DFT results

Calculations on the surface reaction cyclo[CH2CH2CH2CH2CH2](ads) → cyclo[CH2CH2CH2CH2CH](ads) + H(ads) on TiN(100) with mixed N/Ti termination with RPBE//rev-vdW-DF2 (remark: the reactant is unbound in this method, so this means little) yield an Ea from the adsorbed reactant of 1.68 eV.
With optB88-vdW//rev-vdW-DF2, we obtain for the reaction Ti(CH3)2Cp2* → Ti(cyclo[CCHCHCHCH])(CH3)2(Cp)* + H* on Si-terminated C54-TiSi2(111) (remark: the same calculation in rev-vdW-DF2 missed its lab check) an Ea from the adsorbed reactant of 1.14 eV and an apparent activation energy relative to the gas-phase reactant of 0.33 eV.
With optB88-vdW//rev-vdW-DF2, we obtain for *SiH2N(C(CH3)(NCH3))(CH3) → *SiHN(C(CH3)(NCH3))(CH3) + *H on RuSi(110) (CsCl type, Ru/Si-term.) (remark: the same calculation in rev-vdW-DF2 missed its lab check) an Ea from the adsorbed reactant of 0.46 eV.
With rev-vdW-DF2, we obtain for the reaction Rh(PF3)2* → Rh(PF3)* + PF3* on Rh(111) (remark: this method missed its lab check; an earlier saddle may be higher) an Ea from the adsorbed reactant of 0.05 eV.
Calculations on the elementary step MoO(NH2)Cl3* → MoO(NH)Cl3* + H* on β-Mo2N(001) (Mo/N termination) with rev-vdW-DF2 (remark: this method missed its lab check) yield an Ea from the adsorbed reactant of 1.56 eV.
Calculations on the loss of one H atom from adsorbed SiHCl3 to the Co(0001) surface, leaving SiCl3* and H* with optB88-vdW//rev-vdW-DF2 (remark: the same calculation in rev-vdW-DF2 missed its lab check; the path may rise further; it probably has a faster way to split; only an estimate, as no saddle converged; further bonds break past the saddle) yield an Ea from the adsorbed reactant of 0.46 eV and an apparent activation energy relative to the gas-phase reactant of -0.08 eV.
With RPBE//rev-vdW-DF2, we obtain for breakdown of CCC already adsorbed on ruthenium (10-15) into C2* and adsorbed C an Ea from the adsorbed reactant of 1.00 eV.
With r2SCAN+rVV10//rev-vdW-DF2, we obtain for the loss of one B atom from adsorbed BNB to the Ir(111) surface, leaving BN* and B* (remark: the same calculation in rev-vdW-DF2 missed its lab check) an Ea from the adsorbed reactant of 1.62 eV.